Formula	Functional	Result
the Σ11 (113)[1-10] symmetric tilt grain boundary in bcc Mo	r2SCAN	shortest Mo-Mo distance 2.47 Å
(212) twin in C11b-type MoSi2	r2SCAN	shortest Mo-Mo distance 2.87 Å; shortest Mo-Si distance 2.42 Å; shortest Si-Si distance 2.37 Å
the (41-51) twin boundary in WC-type MoP	r2SCAN	shortest Mo-Mo distance 2.73 Å; shortest Mo-P distance 2.28 Å; shortest P-P distance 2.27 Å